amorphous InGaZnO_x (In/Ga/Zn molar ratio 3/1/2), O atom (bonded to 2 In and 2 Zn; 2.68 Å from the defect) at an O vacancy with one H 3.3 Å away (charge -1; as H on metal; the missing O was bonded to 3 In and 1 Zn; the metals nearest to the vacant site are In at 1.7 Å, In at 2.1 Å, In at 2.5 Å, In at 2.7 Å and Zn at 3.7 Å); DFT-r2SCAN (remark: such values missed their lab check; a learned potential made the glass; it may ionize in a larger cell; metals trap two of the electrons, and in HSE06 such forms are almost never as stable as charge +1); quadrupole coupling C_Q of ¹⁷O: -3.09 MHz; field-gradient asymmetry η: 0.67
amorphous InGaZnO_x (In/Ga/Zn molar ratio 1/1/2), O atom (of a hydroxyl; neighbours Zn at 1.96 Å (which has 4 O), Zn at 2.00 Å (5 O), In at 2.29 Å (6 O); H at 1.020 Å; 1.02 Å from the defect) at interstitial H (charge +1; as a hydroxyl; nearest metals Zn at 2.4 Å, Zn at 2.4 Å, Zn at 2.5 Å, In at 2.7 Å and Zn at 2.8 Å), broadening width 1 eV, energies corrected to reproduce the experimental peak in ZnO; r²SCAN with half a core hole (remark: not checked against measurements; a learned potential made the glass; includes a lasting rearrangement of the glass); peak cross-section of the O K-edge absorption (1st of 2 peaks): 0.67 Mb; peak cross-section of the O K-edge absorption (2nd of 2 peaks): 1.38 Mb
α-quartz SiO2 (P3221), S on O's site next to Zr on Si's site, net spin 1 μB at charge -1 and 0 μB at charge -2; DFT-r2SCAN (remark: it has rearranged away from the named sites); mass-weighted displacement ΔQ between the charge states (-1/-2): 9.44 amu^½ Å; largest displacement of an atom between the charge states (-1/-2): 0.84 Å
unsupported (1̄11) nanosheet comprising 6 cationic layers of m-Hf₀.₅Zr₀.₅O₂ (P21/c), Hf and Zr in alternate planes, with 2 H2O taken up on each face, doped with 2 N for O and 1 O vacancy per 44 Å² cell, dopants in the outermost cation layer at the face with the higher vacuum level before doping; r²SCAN+rVV10 (remark: not checked against measurements; sensitive to the arrangement of H; the k-mesh can miss a band edge); ionisation energy (face with the higher vacuum level before doping): 5.69 eV; ionisation energy (face with the lower vacuum level before doping): 6.50 eV; electron affinity (face with the higher vacuum level before doping): 1.43 eV; electron affinity (face with the lower vacuum level before doping): 2.24 eV; calculated band gap (counting any surface states): 4.26 eV